According to PET-OMAD-S+D3(BJ) (machine-learned potential), YSc2InN4 [P4mm] has a G_VRH of 128.2 GPa, a VRH Young's modulus of 314.7 GPa, a C11 of 385.9 GPa, a C12 of 91.14 GPa, a C13 of 108.6 GPa and a C33 of 340.2 GPa.
At the MACE-MPA-0 (machine-learned potential) level, Ca2GdO3 [No. 164] (remark: not the ground state) shows a G_VRH of 64.01 GPa, a VRH Young's modulus of 159.2 GPa, a C11 of 188.2 GPa, a C12 of 51.23 GPa, a C13 of 60.16 GPa and a C33 of 212.7 GPa.
At the MACE-MPA-0 (machine-learned potential) level, Ca2SnSb2 [No. 71] shows a G_VRH of 20.59 GPa, a VRH Young's modulus of 52.66 GPa, a Voigt-Reuss-Hill Poisson ratio ν_VRH of 0.279, a longitudinal wave velocity of the polycrystalline aggregate of 3.676 km/s, a transverse acoustic velocity vT in polycrystalline form of 2.037 km/s and a θD from elastic constants of 218.4 K.
According to PET-OMAD-S (machine-learned potential), TaPd [No. 123] has a G_VRH of 91.09 GPa, a VRH Young's modulus of 236.3 GPa, a C11 of 345.9 GPa, a C12 of 98.78 GPa, a C13 of 130.9 GPa and a C33 of 333.2 GPa.
According to PBEsol, TiIr6Rh [No. 225] has a G_VRH of 218.1 GPa, a VRH Young's modulus of 540.5 GPa, a C11 of 562.8 GPa, a C12 of 237.1 GPa, a C44 of 265.1 GPa and a Voigt-Reuss-Hill Poisson ratio ν_VRH of 0.239.
At the optB88-vdW level, LiZn2AlSe4 [No. 82] shows a G_VRH of 21.57 GPa, a VRH Young's modulus of 56.41 GPa, a C11 of 66.71 GPa, a C12 of 41.50 GPa and a C13 of 38.94 GPa.
At the SevenNet-l3i5 (machine-learned potential) level, NaMgZnBO3Br2 [No. 146] shows a G_VRH of 11.93 GPa, a VRH Young's modulus of 31.42 GPa, a C11 of 75.38 GPa, a C12 of 31.57 GPa, a C13 of 13.77 GPa and a C33 of 27.86 GPa.
At the MACE-MPA-0 (machine-learned potential) level, Au7Sn [No. 225] shows a G_VRH of 10.13 GPa, a VRH Young's modulus of 29.54 GPa, a C11 of 126.7 GPa, a C12 of 112.9 GPa, a C44 of 13.11 GPa and a Voigt-Reuss-Hill Poisson ratio ν_VRH of 0.458.
At the PET-MAD-S 1.6 (machine-learned potential) level, SrRu2Ga3 [No. 191] shows a G_VRH of 59.05 GPa, a VRH Young's modulus of 150.1 GPa, a C11 of 153.1 GPa, a C12 of 57.81 GPa, a C13 of 87.67 GPa and a C33 of 256.0 GPa.
According to PET-OMat-S+D3(BJ) (machine-learned potential), Na3WO3F3 [No. 146] has a G_VRH of 25.78 GPa, a VRH Young's modulus of 66.10 GPa, a C11 of 92.26 GPa, a C12 of 39.25 GPa, a C13 of 32.53 GPa and a C33 of 68.49 GPa.
According to MACE-MPA-0 (machine-learned potential), Pt4AgTi5 [No. 47] has a G_VRH of 55.47 GPa, a VRH Young's modulus of 150.5 GPa, a highest phonon frequency at q = 0 for the cell used in the calculation of 254.2 cm-1, a Voigt-Reuss-Hill Poisson ratio ν_VRH of 0.357, a longitudinal wave velocity of the polycrystalline aggregate of 4.599 km/s and a transverse acoustic velocity vT in polycrystalline form of 2.170 km/s.
At the PET-OMat-S (machine-learned potential) level, BaSr2CaS4 [No. 10] shows a G_VRH of 30.47 GPa, a VRH Young's modulus of 75.36 GPa, a highest phonon frequency at q = 0 for the cell used in the calculation of 257.6 cm-1, a Voigt-Reuss-Hill Poisson ratio ν_VRH of 0.236, a longitudinal wave velocity of the polycrystalline aggregate of 5.002 km/s and a transverse acoustic velocity vT in polycrystalline form of 2.938 km/s.